Compound; Symmetry; System; Theory; Result
Br2 Cs3 F1 Fe1 I3; P1, #1; -; r2SCAN+U; bulk modulus K 6 GPa
C2 Cu1 Mn1 O6; P-1, #2; start: HSE06; spin-polarised G₀W₀@HSE06; energy of the lowest unoccupied d state relative to the CBM (G0W0 on HSE06) 0.00 eV
Sc2MoFe3; R-3m; -; DFT-r2SCAN; net magnetic moment μ 0.00 μ_B/atom
Al2 C1 Fe6; Fm-3m, #225; -; DFT-r2SCAN; formation energy from the elements -0.03 eV atom⁻¹